GGA-PBE gives a Bi dopant on a Ta site in Mo3 N4 Ta1 (P-6m2, hexagonal) (1 of 4 replaced) (remark: doubtful: it includes the strain energy of another functional's geometry) an energy of substitution of 8.08 eV.